Simulation summary

amorphous indium gallium zinc oxide with an atomic ratio of In:Ga:Zn = 2:1:2, O atom (neighbours Ga at 1.89 Å (which has 4 O), Zn at 1.97 Å (4 O), Zn at 2.01 Å (4 O), In at 2.25 Å (6 O); 3.89 Å from the defect) at an O vacancy (charge +2; the missing O was bonded to 1 In, 1 Ga and 1 Zn; nearest metals Zn at 2.7 Å, Zn at 2.7 Å, Ga at 2.8 Å, In at 3.1 Å and Ga at 3.6 Å) by r²SCAN ΔSCF (remark: not checked against measurements; a learned potential made the glass; includes a lasting rearrangement of the glass; without the cell's charged background, about 0.2 eV higher per unit of positive charge) → O 1s core-level shift (CLS) from the mean O binding energy in the pristine film 0.69 eV
pristine iridium (111) substrate, O atom (bonded to H and C, and to Ir of the surface) of intact adsorbed tBuOH, coverage 0.98 × 10¹⁴ cm⁻² by r²SCAN ΔSCF on r²SCAN+rVV10 geometries (remark: not checked against measurements) → core-level O 1s binding-energy shift (relative to O bonded to H and C in gaseous tBuOH, after adding the adsorbate-free surface's work function) -0.33 eV, initial-state part of the O 1s shift (relative to O bonded to H and C in gaseous tBuOH, after adding the adsorbate-free surface's work function) 2.83 eV, final-state (screening) part of the O 1s shift (relative to O bonded to H and C in gaseous tBuOH, after adding the adsorbate-free surface's work function) -3.16 eV
amorphous indium-gallium oxide (1:5 In:Ga), O atom (neighbours Ga at 1.85 Å (which has 4 O), Ga at 1.86 Å (4 O), In at 2.18 Å (6 O)), pristine, quenched model 6 by r²SCAN ΔSCF (remark: not checked against measurements; a learned potential made the glass) → O 1s core-level shift (CLS) from the mean O binding energy in the pristine film -0.35 eV
β-gallium(III) oxide (space group C2/m, #12), Si(Ga)–Li(Ga) pair, charge -1, on the Ga site with 4 O at 1.84 to 1.87 Å and the Ga site with 6 O at 1.94 to 2.07 Å, atom: O with 1 Si at 1.68 Å and 2 Ga at 2.05 to 2.22 Å, 1.7 Å from the defect by HSE06 ΔSCF on r²SCAN geometries (remark: such values missed their lab check) → O 1s core-level shift relative to the same site in the perfect crystal 0.17 eV, O 1s binding energy minus its site-averaged value in the defect-free lattice 0.27 eV
orthorhombic Hf0.5Zr0.5O2 capacitor with W(001) electrodes and 6.0 excess oxygen atoms per nm², O atom (bonded to 1 W at 2.00 Å and 2 Zr at 2.09 to 2.12 Å; 3.4 Å from the defect's centre; 2.1 Å into the orthorhombic Hf0.5Zr0.5O2 from the electrode's outer plane that the polarization points towards) at C on O's site (in the electrode's outer plane that the polarization points towards) in a stack by r²SCAN ΔSCF (remark: atoms' shifts narrowly missed their lab check; one small model of the interface; the stack has a lower, rebuilt form; atoms move off their sites) → EB(O 1s, with defect) − EB(O 1s, same atom without defect) 0.77 eV
hydroxylated monoclinic HfO2(-111) surface (2.3 terminal OH/nm², 2.3 bridging OH/nm²), O atom (bonded to C, and to Hf of the surface; one of 2 alike) of intact adsorbed Cr(CO)6, coverage 0.76 × 10¹⁴ cm⁻² by PBEsol ΔSCF on r²SCAN+rVV10 geometries (remark: not checked against measurements; a bond of the surface opens) → O 1s binding energy minus that of O bonded to C in gaseous Cr(CO)6 -1.76 eV
HfZrO4 (HZO) (space group Pc, #7), V(O)–Ga(Hf) pair, polar orthorhombic phase, Hf and Zr in alternate (001) planes, charge -3, on the O site with 2 Hf at 2.04 to 2.14 Å and 1 Zr at 2.17 Å, atom: O with 1 Ga at 2.05 Å and 2 Zr at 2.05 to 2.06 Å, 2.1 Å from the defect by PBEsol ΔSCF on r²SCAN geometries (remark: such values missed their lab check) → O 1s core-level shift relative to the same site in the perfect crystal -0.68 eV, O 1s binding energy minus its site-averaged value in the defect-free lattice -0.90 eV
amorphous gallium-zinc oxide (1:2 Ga:Zn), O atom (neighbours Ga at 1.84 Å (which has 4 O), Zn at 1.92 Å (4 O), Zn at 1.92 Å (4 O)), pristine, quenched model 6 by LAK ΔSCF on r²SCAN geometries (remark: not checked against measurements; a learned potential made the glass) → O 1s core-level shift (CLS) from the mean O binding energy in the pristine film -0.37 eV
a-Al2O3/a-In3GaZn2O8 stack, O atom (bonded to 1 H at 0.98 Å, 1 Zn at 1.97 Å, 1 Ga at 1.98 Å and 1 In at 2.45 Å; bonded to the added H; 1.6 Å into the amorphous In3GaZn2O8 from the interface) at an In vacancy with added 2 H (charge +1; 1.5 Å into the amorphous In3GaZn2O8 from the interface) in a stack by HSE06 ΔSCF (remark: atoms' shifts narrowly missed their lab check; one small model of the interface; includes a wider rearrangement of the stack) → oxygen 1s binding energy minus its average over the interior of the amorphous In3GaZn2O8 lacking the defect 1.85 eV
pristine tungsten (110) substrate, O atom (bonded to 3 W of the surface) of reacted SOCl2 (split into S (on W), O (on W) and 2 × Cl (on W)), coverage 0.88 × 10¹⁴ cm⁻² by RPBE ΔSCF on r²SCAN+rVV10 geometries (remark: not checked against measurements; other products may be lower) → O 1s binding energy shift relative to O bonded to S in gas-phase SOCl2 (work function of the adsorbate-free surface added) -3.74 eV
low-cristobalite SiO2 (101) facet terminated by single silanols at 4.9/nm², O atom (in C9H24N3O3Zr; bonded to O and C; accepting 2 H bonds from O) of the adsorbed product of the step O-Zr(NEtMe)3* + O3 → O-Zr(NEtMe)2(NMeCHMe-OOOH)* (earlier: Zr(NEtMe)4 binds at O-H and loses NEtMe as HNEtMe), coverage 0.61 × 10¹⁴ cm⁻² by PBEsol ΔSCF on r²SCAN+rVV10 geometries (remark: not checked against measurements; the product may have lower forms; less sure, as electrons probably drifted into a level that the hole pulls down) → O 1s binding energy shift relative to O bonded to O in gas-phase O3 -3.21 eV
bare Mo(110), O atom (bonded to C and Hf) of intact adsorbed Hf(OtBu)4, coverage 0.65 per nm² by RPBE ΔSCF on r²SCAN+rVV10 geometries (remark: not checked against measurements) → core-level O 1s binding-energy shift (relative to O bonded to C and Hf in gaseous Hf(OtBu)4, after adding the adsorbate-free surface's work function) -0.58 eV
hexagonal La2O3 (space group P-3m1), Bi on La's site, charge -2, atom: O with 1 Bi at 2.48 Å and 5 La at 2.54 to 2.77 Å, 2.5 Å from the defect by r²SCAN ΔSCF (remark: such values missed their lab check; metastable, as the same atoms form a lower defect) → O 1s core-level shift relative to the same site in the perfect crystal 0.05 eV, O 1s binding energy minus its site-averaged value in the defect-free lattice -0.21 eV, initial-state component of the oxygen 1s XPS chemical shift, referenced to the same crystallographic site in the defect-free host 0.23 eV, core-hole screening component of the oxygen 1s XPS chemical shift vs. the same crystallographic site in the defect-free crystal -0.18 eV
amorphous In-Zn oxide (In:Zn = 5:1), O atom (neighbours In at 2.08 Å (which has 5 O), In at 2.12 Å (5 O), In at 2.21 Å (6 O), Zn at 2.25 Å (5 O); 3.72 Å from the defect) at an O vacancy holding two H (charge 0; as two H on metals; the missing O was bonded to 3 In; nearest metals In at 1.8 Å, In at 2.3 Å, In at 2.4 Å, In at 3.1 Å and In at 3.3 Å) by HSE06 ΔSCF on r²SCAN geometries (remark: not checked against measurements; a learned potential made the glass) → O 1s core-level shift (CLS) from the mean O binding energy in the pristine film -0.30 eV
Ti3AlC(001)/amorphous HfO2/Ti3AlC(001), O atom (bonded to 4 Hf at 2.03 to 2.46 Å; 3.2 Å from the defect's centre; 4.5 Å into the amorphous HfO2 from the electrode's outer plane) at Cl on O's site (1.9 Å into the amorphous HfO2 from the electrode's outer plane) in a stack by r²SCAN ΔSCF (remark: atoms' shifts narrowly missed their lab check; one small model of the interface; the stack's own moments are left out; the shift's zero is unsure by a few tenths of an eV) → EB(O 1s) − ⟨EB⟩(O 1s in defect-free amorphous HfO2, 3–5.5 Å from the metal) -0.18 eV
α-Al2O3(1-102) after hydroxylation, with 4.1 OH/nm² in terminal and 4.1 OH/nm² in bridging positions, O atom (in C5H7O2; bonded to C, and to Al of the surface; accepting an H bond from O; O-C 1.28 Å, O-surface Al 1.99 Å) of reacted acetylacetone (enol) (split into C5H7O2 (on Al) and H (on O)), coverage 0.82 × 10¹⁴ cm⁻² by PBEsol ΔSCF on r²SCAN+rVV10 geometries (remark: not checked against measurements; other products may be lower) → ΔBE(O 1s) relative to gas-phase acacH (O bonded to C) -0.02 eV
Ru(0001), with a quarter layer of O in hcp hollows (2×2), O atom (bonded to C, and to Ru of the surface; one of 3 alike) of intact adsorbed Co(CO)3(NO), coverage 0.99 per nm² by r²SCAN ΔSCF on r²SCAN+rVV10 geometries (remark: not checked against measurements) → O 1s binding energy shift relative to O bonded to C in gas-phase Co(CO)3(NO) (work function of the adsorbate-free surface added) -3.91 eV, O 1s BE shift, initial-state part (adsorbate-free surface WF added, reference: O bonded to C in gas-phase Co(CO)3(NO)) -0.56 eV, electronic relaxation part of the work-function-corrected oxygen 1s XPS shift vs. O attached to C in Co(CO)3(NO) vapour (Φ of the adsorbate-free surface added) -3.35 eV
a-SiO2/a-InGaZnO4 stack, O atom (bonded to 1 H at 0.99 Å, 2 Zn at 2.00 to 2.09 Å and 1 In at 2.21 Å; bonded to the added H; 3.4 Å into the amorphous InGaZnO4 from the interface) at interstitial H (charge +1; 2.5 Å into the amorphous InGaZnO4 from the interface) in a stack by HSE06 ΔSCF (remark: atoms' shifts narrowly missed their lab check; one small model of the interface) → EB(O 1s, with defect) − EB(O 1s, same atom without defect) 1.63 eV
HfO2/SiO2 on Si0.5Ge0.5(001) strained to Si, O atom (bonded to 1 Si at 1.60 Å and 2 Hf at 2.09 to 2.23 Å; 0.1 Å into the amorphous HfO2 from the SiO2/HfO2 interface nearest the channel's lower face) in a stack by HSE06 ΔSCF (remark: atoms' shifts narrowly missed their lab check; one small model of the interface; the alloy is an ordered stand-in; includes this model's interface dipole) → O 1s BE shift (vs. mean line inside the a-SiO2 on top of the channel) -0.52 eV
amorphous indium-gallium oxide (1:1 In:Ga), O atom (neighbours Ga at 1.92 Å (which has 6 O), In at 2.03 Å (4 O), In at 2.20 Å (6 O); 3.03 Å from the defect) at an O vacancy (charge 0; the missing O was bonded to 1 In and 2 Ga; nearest metals In at 1.3 Å, Ga at 1.6 Å, In at 3.5 Å, Ga at 3.5 Å and Ga at 3.5 Å) by LAK ΔSCF on r²SCAN geometries (remark: not checked against measurements; a learned potential made the glass; includes a lasting rearrangement of the glass) → O 1s core-level shift (CLS) from the mean O binding energy in the pristine film -0.44 eV
a-HfO2/a-Al2O3 stack, O atom (bonded to 3 Al at 1.79 to 1.91 Å; 2.5 Å from the defect's centre; 2.8 Å into the amorphous Al2O3 from the interface) at an O vacancy (charge 0; 3.1 Å into the amorphous Al2O3 from the interface) in a stack by HSE06 ΔSCF (remark: atoms' shifts narrowly missed their lab check; one small model of the interface) → EB(O 1s, with defect) − EB(O 1s, same atom without defect) 0.08 eV
o-Hf0.5Zr0.5O2(100) on a-SiO2, O atom (bonded to 1 Si at 1.66 Å, 1 Al at 1.84 Å and 1 Zr at 2.24 Å; bonded to the added Al; 0.1 Å into the orthorhombic Hf0.5Zr0.5O2 from the interface) at an O vacancy with 2 Al in place of Zr and Hf beside it (charge 0; 1.2 Å into the orthorhombic Hf0.5Zr0.5O2 from the interface) in a stack by PBEsol ΔSCF on HSE06 geometries (remark: atoms' shifts narrowly missed their lab check; one small model of the interface; the alloy is an ordered stand-in) → O 1s CLS referenced to the mean line inside the orthorhombic Hf0.5Zr0.5O2 without the defect 1.23 eV, initial-state component of the O 1s BE shift with respect to the mean line in undefected orthorhombic Hf0.5Zr0.5O2 0.31 eV, screening part of the O 1s XPS chemical shift, measured from the mean line position within the orthorhombic Hf0.5Zr0.5O2 with the defect absent 0.92 eV
amorphous indium-gallium oxide (2:1 In:Ga), O atom (of those within 4 Å) whose 1s level changes most at an O vacancy holding one H (charge -1; with two electrons trapped on metals) by HSE06 ΔSCF on r²SCAN geometries (remark: not checked against measurements; a learned potential made the glass; without the cell's charged background, about 0.2 eV higher per unit of positive charge; most sites may ionize in a larger cell; some sites aren't minima in HSE06; some sites include a lasting rearrangement of the glass; most sites are probably less stable than at charge +1) → O 1s XPS binding-energy shift from the element's mean in the defect-free film (23-site average) -0.18 eV, ΔBE(O 1s) relative to the O mean in the defect-free film (min of 23 sites) -1.28 eV, ΔBE(O 1s) relative to the O mean in the defect-free film (max of 23 sites) 0.53 eV, O 1s core-level binding energy shift relative to the O average in the defect-free film, averaged over the 7 sites bonded to 2 In and 1 Ga -0.26 eV, O 1s core-level binding energy shift relative to the O average in the defect-free film, averaged over the 3 sites bonded to 2 In and 2 Ga -0.01 eV, O 1s core-level binding energy shift relative to the O average in the defect-free film, averaged over the 5 sites bonded to 3 In and 1 Ga -0.07 eV
amorphous HfO2 on single-layer MoS2, O atom (bonded to 1 O at 1.46 Å and 3 Hf at 2.09 to 2.29 Å; 1.5 Å from the defect's centre; 2.4 Å into the amorphous HfO2 from the interface) at an O dangling bond (backed by three Hf) (charge +1; 1.5 Å into the amorphous HfO2 from the interface) in a stack by PBEsol ΔSCF on HSE06+D3(BJ) geometries (remark: atoms' shifts narrowly missed their lab check; one small model of the interface; the defect has rebonded away from its first site) → oxygen 1s binding energy minus its average over the interior of the amorphous HfO2 lacking the defect 2.64 eV, initial-state component of the O 1s binding-energy shift, referenced to the average peak position inside the pristine a-HfO2 2.80 eV, screening contribution to the O 1s binding-energy shift with respect to the average inside the a-HfO2 without the defect -0.16 eV
ZrO2 on Si(001) with an interfacial SiO2 layer, O atom (bonded to 2 Si at 1.64 to 1.66 Å with an angle of 142°; 3.2 Å from the defect's centre; at the Si/SiO2 interface at the channel's upper face) at interstitial H (charge -1; 2.8 Å into the amorphous SiO2 from the Si/SiO2 interface at the channel's upper face) in a stack by HSE06 ΔSCF (remark: atoms' shifts narrowly missed their lab check; one small model of the interface; atoms move off their sites) → O 1s BE shift vs. the mean BE inside defect-free a-SiO2 on the channel's top surface -1.11 eV
InGaZnO4 in the amorphous state, O atom (of those within 4 Å) whose 1s level changes most at an O vacancy holding one H (charge -1; with two electrons trapped on metals) by HSE06 ΔSCF on r²SCAN geometries (remark: not checked against measurements; a learned potential made the glass; without the cell's charged background, about 0.2 eV higher per unit of positive charge; most sites may ionize in a larger cell; some sites aren't minima in HSE06; some sites include a lasting rearrangement of the glass; most sites are probably less stable than at charge +1) → O 1s XPS binding-energy shift from the element's mean in the defect-free film (66-site average) -0.41 eV, ΔBE(O 1s) relative to the O mean in the defect-free film (min of 66 sites) -1.33 eV, ΔBE(O 1s) relative to the O mean in the defect-free film (max of 66 sites) 0.93 eV, O 1s core-level binding energy shift relative to the O average in the defect-free film, averaged over the 6 sites bonded to 2 Ga and 1 Zn -0.24 eV, O 1s core-level binding energy shift relative to the O average in the defect-free film, averaged over the 5 sites bonded to 1 Ga and 2 Zn -0.68 eV, O 1s core-level binding energy shift relative to the O average in the defect-free film, averaged over the 9 sites bonded to 2 In and 1 Ga -0.28 eV
bare 4H-polytype SiC(11-20), O atom (bonded to H and C, and to Si of the surface) of intact adsorbed MeOH, coverage 0.93 × 10¹⁴ cm⁻² by HSE06 ΔSCF on r²SCAN+rVV10 geometries (remark: not checked against measurements; at best metastable, as a reacted form is lower) → O 1s BE shift from O bonded to H and C in methanol vapor 0.12 eV
amorphous indium gallium zinc oxide with an atomic ratio of In:Ga:Zn = 10:1:1, O atom (neighbours Ga at 1.84 Å (which has 4 O), Zn at 1.91 Å (4 O), In at 2.13 Å (5 O), In at 2.51 Å (6 O); 2.54 Å from the defect) at an O vacancy with one H 2.5 Å away (charge -1; as H on metal; the missing O was bonded to 2 In and 1 Ga; the metals nearest to the vacant site are In at 1.4 Å, Ga at 1.6 Å, In at 2.2 Å, In at 3.2 Å and In at 3.5 Å) by HSE06 ΔSCF on r²SCAN geometries (remark: not checked against measurements; a learned potential made the glass; metals trap two of the electrons, and in HSE06 such forms are almost never as stable as charge +1; without the cell's charged background, about 0.2 eV higher per unit of positive charge) → O 1s core-level shift (CLS) from the mean O binding energy in the pristine film 0.18 eV
AlN(10-10) with one NH2 on each surface Al atom and one H on each surface N atom, O atom (in C2H3O2, which has no bond to the surface; bonded to C; accepting 3 H bonds from N; one of 2 alike) of reacted acetic acid (split into C2H3O2 (with no bond to the surface) and H (on N)), coverage 1.08 × 10¹⁴ cm⁻² by PBEsol ΔSCF on r²SCAN+rVV10 geometries (remark: not checked against measurements; other products may be lower) → O 1s binding energy minus that of O bonded to C in gaseous AcOH -3.28 eV
amorphous indium gallium zinc oxide with an atomic ratio of In:Ga:Zn = 3:2:1, O atom (neighbours Ga at 1.90 Å (which has 5 O), Zn at 1.93 Å (4 O), Zn at 1.97 Å (5 O), In at 2.64 Å (5 O); 2.66 Å from the defect) at an O vacancy (charge +2; the missing O was bonded to 2 In, 1 Ga and 1 Zn; nearest metals In at 2.4 Å, In at 2.5 Å, Ga at 2.6 Å, Zn at 2.9 Å and Zn at 3.0 Å) by HSE06 ΔSCF on r²SCAN geometries (remark: not checked against measurements; a learned potential made the glass; without the cell's charged background, about 0.2 eV higher per unit of positive charge) → O 1s core-level shift (CLS) from the mean O binding energy in the pristine film 0.10 eV
metal-insulator-metal stack (amorphous Al2O3, TaN(001) electrodes, O excess of 4.8 atoms/nm²), O atom (bonded to 1 Ta at 1.86 Å and 1 Al at 1.91 Å with an angle of 109°; bonded to the added Ta; 4.1 Å into the amorphous Al2O3 from the electrode's outer plane) at Ta on Al's site (2.4 Å into the amorphous Al2O3 from the electrode's outer plane) in a stack by PBEsol ΔSCF on r²SCAN geometries (remark: atoms' shifts narrowly missed their lab check; one small model of the interface; the stack has a lower, rebuilt form) → EB(O 1s, with defect) − EB(O 1s, same atom without defect) -0.18 eV, O 1s initial-state shift referenced to the same atom without the defect 0.62 eV, final-state (screening) contribution to the O 1s binding energy shift relative to the same atom in the defect-free structure -0.80 eV
SiO2 on the polar faces of 4H-SiC, O atom (bonded to 2 Si at 1.65 to 1.69 Å with an angle of 144°; 1.1 Å from the defect's centre; 0.4 Å into the 4H-SiC from the interface at the Si face (0001) of 4H-SiC) at a C vacancy (charge 0; 1.3 Å into the 4H-SiC from the interface at the Si face (0001) of 4H-SiC) in a stack by r²SCAN ΔSCF on HSE06 geometries (remark: atoms' shifts narrowly missed their lab check; one small model of the interface; atoms move off their sites) → EB(O 1s, with defect) − EB(O 1s, same atom without defect) -0.12 eV